Computed values

| formula | symmetry | case | theory | mean density of states in a window of roughly ±0.2 eV centred on EF [states/eV per atom] |
|---|---|---|---|---|
| NiAs-type PtBi | P63/mmc | (11-20) surface, 6.5 Å film | DFT (PBE) | 0.558 |
| Au | - | (110)-cut slab, about 13 Å thick | DFT (PBE) | 0.285 |